First-principles data

Ni3Sn4 (C2/m, no. 12), Ni3Sn4-type structure, axes b < c < a, β = 105°, in shear on (100) along [010], other stresses relaxed by DFT-r2SCAN → strain normal to the plane (at 1.4% shear strain) 0.0 %, strain normal to the plane (at 3.5% shear strain) 0.0 %, strain normal to the plane (at 7% shear strain) 0.1 %, strain normal to the plane (at 10.5% shear strain) 0.1 %, strain normal to the plane (at 14% shear strain) 0.2 %, strain normal to the plane (at 17.5% shear strain) 0.4 %